Computed values

tungsten vacancy near the interface of amorphous HfO2 on monolayer WSe2, 3.2 Å into monolayer WSe2 from interface 1, site bonded to 6 Se / HSE06+D3(BJ) (remark: one site in one model; a metastable level; the carrier is trapped on other atoms nearby; the defect moves or rebonds away from this site; this method missed its lab check) / transition level above valence band of monolayer WSe2 (+1/0) 0.76 eV / transition level below conduction band of monolayer WSe2 (+1/0) 0.99 eV / transition level above valence band of amorphous HfO2 (+1/0) 3.11 eV / transition level below conduction band of amorphous HfO2 (+1/0) 2.44 eV / transition level above valence band of monolayer WSe2 (0/-1) 0.50 eV / transition level below conduction band of monolayer WSe2 (0/-1) 1.25 eV